HISS run on Fe4Pt (I4/m), (110) surface, 9.2 Å film finished: magnetic moment = 2.6 Bohr magnetons per atom
HSE06 run on Co₄Pd (R-3m) finished: N(E) within ~0.2 eV of EF = 0.524 states/eV per atom, spin polarization near EF = -60.28 %, maximum local spin moment = 2.113 μ_B
PET-OMAD-S (machine-learned potential) run on Mg2Pd (I41/amd), neutral Mg vacancy (6-fold site), 48-atom cell, Mg-rich finished: E_form = 1.7 eV
PBEsol+D3(BJ) run on CsRbSr2Cl6 (Cmmm) finished: electron band mass = 0.41 mₑ
PBEsol run on Sr₃Au₂Sn₂ (C2/m), neutral gold-on-tin antisite (Au_{Sn}), supercell size: 28 atoms finished: N(E) within ~0.4 eV of EF = 0.505 states/eV per atom
PBEsol run on Zr₂Pt₂AlBi (I-42d) finished: electron band mass = 0.74 mₑ
HSE06 run on silicon diarsenide, neutral silicon vacancy defect (Vac_{Si}) (site 1 of 2) in a sheet, supercell size: 48 atoms finished: VBM depth below vacuum = 5.2 eV
LDA run on CrCo₃, (0001) thin film, around 8 angstroms thick, outermost cobalt swapped out for iridium finished: magnetic moment = 0.0 Bohr magnetons per atom
HISS+SOC run on BaAgBi(100) surface (P4/nmm), t_film = 10.0 Å finished: conduction band minimum below the vacuum level = 2.8 eV
vdW-DF2 run on Sr₂HfTe₄ (Pbam), neutral tellurium vacancy defect (Vac_{Te}) (5-fold site), supercell size: 28 atoms (remark: doubtful: the moment doesn't fit the electron count, so bands are partly filled on this k-mesh) finished: net spin magnetization integrated over the cell = 0.847 μ_B, maximum local spin moment = 0.052 μ_B
PET-MAD-S 1.6+D3(BJ) (machine-learned potential) run on ZrSe₂I₂ (C2/m) finished: enthalpy of formation = -1.2 eV/atom
PBEsol run on Fe₅B₂Si (I4/mcm), platinum on the silicon site (Pt_{Si}), 1 of 4 replaced (remark: doubtful: it relaxed to a cell whose proportions differ from the given one's by over 8%) finished: N(E) within ~0.4 eV of EF = 0.899 states/eV per atom, spin polarization near EF = -33.36 %, net spin magnetization integrated over the cell = 33.56 μ_B, maximum local spin moment = 1.938 μ_B
AM05 run on Y₄AlCl₅(010) surface (C2/m), t_film = 5.6 Å finished: N(E) within ~0.2 eV of EF = 0.767 states/eV per atom
PBEsol+DMFT run on chromium monocarbide (Cmcm) finished: theoretical energy band gap = 0.0 eV
r2SCAN run on Fe₁₃Co₂Ni (P4/mmm), palladium on the cobalt site (Pd_{Co}) (site 1 of 2), 1 of 4 replaced finished: ΔE_sub = 0.4 eV
PBEsol run on BaCa₂La₃Ge₃Sn₃ (C2) finished: N(E) within ~0.4 eV of EF = 0.663 states/eV per atom, excess enthalpy over a mechanical mixture of Amm2 CaLaGeSn and Amm2 BaLaGeSn = 11.94 meV per atom
PBEsol run on Au6Ag2Zn3 (C2/m), Pt substituting for Ag, 1 in 6 (remark: doubtful) finished: N(E) within ~0.4 eV of EF = 0.263 states/eV per atom
HSE06 run on MnAl₂ (Fddd), silicon on the aluminum site (Si_{Al}), with 6.25% silicon (remark: doubtful: the cells may differ in a second way, such as a distortion that only some of them made, so their differences needn't come from the stated change) finished: N(E) within ~0.4 eV of EF = 0.453 states/eV per atom, spin polarization near EF = -31.14 %, net spin magnetization integrated over the cell = 28.55 μ_B, maximum local spin moment = 3.989 μ_B
r2SCAN run on Ti5Co6Cu (Immm), (001) surface, 18.1 Å film finished: work function Φ = 4.5 eV
r2SCAN run on o-hafnium dioxide (Pca2₁), scandium on the hafnium site (Sc_{Hf}), 1 of 8 replaced finished: net spin magnetization integrated over the cell = 0.992 μ_B, maximum local spin moment = 0.483 μ_B
rVV10 run on HfTaS₂Se₂ (P3m1), neutral selenium vacancy defect (Vac_{Se}) (next to 3 Hf), supercell size: 24 atoms finished: N(E) within ~0.4 eV of EF = 0.545 states/eV per atom
PBEsol run on FeCo6Ni5 (Immm) finished: N(E) within ~0.4 eV of EF = 1.140 states/eV per atom, spin polarization near EF = -63.08 %, G_Hill = 113.7 GPa, aggregate Young's modulus Y (VRH) = 293.2 GPa, maximum local spin moment = 2.527 μ_B, Poisson's ratio (Voigt–Reuss–Hill average) = 0.289
r²SCAN+D4 run on YbCuBi(10-10) surface (P6₃mc), t_film = 15.9 Å finished: γ_surf = 1.2 J/m²
r2SCAN run on Zn₂PBr (I-42d) finished: a-axis length = 5.705 Å, c = 11.52 Å
r2SCAN run on HgZn2Te3 (P3m1), (11-20) surface, 4.4 Å film finished: VBM depth below vacuum = 5.5 eV
r2SCAN run on B6P3AsSb2 (Cm) finished: a-axis length = 11.25 Å, unit-cell edge length b = 3.400 Å, c = 9.675 Å
r²SCAN+rVV10 run on Na₃Ag₃Mn₃Te₅S (P3), dopants on mutually distant sites (remark: not the ground state) finished: net spin magnetization integrated over the cell = 30 μ_B, maximum local spin moment = 4.484 μ_B
r2SCAN run on LaNb₂Ni₉ (C2/m), neutral nickel vacancy defect (Vac_{Ni}) (10-fold site), supercell size: 36 atoms finished: average outward displacement of the defect's nearest neighbors = -0.024 Å, maximum change in position of a host atom = 0.406 Å
MACE-MPA-0 (machine-learned potential) run on GeSb₃Se₆ (P1), bismuth on the antimony site (Bi_{Sb}) (site 2 of 3), 1 of 9 replaced (remark: doubtful: it includes the strain energy of another functional's geometry) finished: ΔE_sub = 0.0 eV
PBEsol run on ordered Mg₀.₂Cd₀.₄Hg₀.₄S (Imm2), neutral sulfur self-interstitial (Sᵢ), supercell size: 30 atoms finished: theoretical width of the largest electronic gap close to EF = 0.528 eV, theoretical electronic gap between occupied and empty levels = 0.528 eV
PBEsol run on KHO (P21/c), (010) surface, 3.9 Å film finished: VBM depth below vacuum = 4.2 eV
HSE06 run on LaIrIn2 (Cmcm), (010) surface, 5.1 Å film finished: theoretical energy band gap = 0.0 eV